{"formula": "gaseous Pt(OH)(hfac)", "case": "name: (hexafluoroacetylacetonato)(hydroxo)platinum", "xc": "ωB97M-V//ωB97X-D3(BJ)", "platinum 5d content of the orbital vacated by vertical electron removal [%]": 48, "oxygen 2p content of the orbital vacated by vertical electron removal [%]": 41, "platinum 6s content of the orbital vacated by vertical electron removal [%]": 6, "rms radius of the orbital vacated by ionization without geometry relaxation [Å]": 1.5}